| formula | system | method | remark | reaction threshold energy from thermochemistry at 0 K [eV] |
|---|---|---|---|---|
| CFI + H⁻ channel of DEA to gaseous CHFI | - | PBE0-D3(BJ)//ωB97X-D3(BJ) | not checked against measurements | 2.89 |
| the gas-phase dissociative electron attachment e⁻ + BMe(NH3) → B(NH3)⁻ (as loosely held pieces) + CH3 | - | r²SCAN-D4//ωB97X-D3(BJ) | not checked against measurements | -0.09 |
| gas-phase dissociative ionization e⁻ + InMe(iPr) → InMe + iPr⁺ + 2 e⁻ | - | PBE0-D3(BJ)//ωB97X-D3(BJ) | not checked against measurements | 8.07 |
| gas-phase dissociative ionization e⁻ + GaCl2(dmae) → GaCl(dmae)⁺ + Cl + 2 e⁻ | dmae: 2-dimethylaminoethoxo | ωB97M-V//ωB97X-D3(BJ) | not checked against measurements | 10.65 |